DFT results

crystal	case	functional	remark	binding energy (positive if bound) relative to a free OH radical, charge 0 before and after [eV]
As dangling bond (backed by one Al, one Ga and one In) with added OH near the interface of Al2O3 on As-terminated In0.5Ga0.5As(001)	0.8 Å deep in In0.5Ga0.5As, measured from interface 2, its As-terminated (001) bottom face adjoining Al2O3	DFT (r2SCAN)	one site in one model; the carrier is trapped on other atoms nearby; the site was built around H, so may be tight; a lower structure may be missing; the passivant also bonds to other atoms; a nearby site is lower; a lower state of another sort isn't counted; not checked against measurements	3.47